Simulation summary

r2SCAN gives Zr5Nb2 (space group I4/mmm) a number of electrons outside the atoms per formula unit of 0.03. r2SCAN gives monoclinic Ba2Mg9In3 (space group No. 15) a number of electrons outside the atoms per formula unit of 0.83.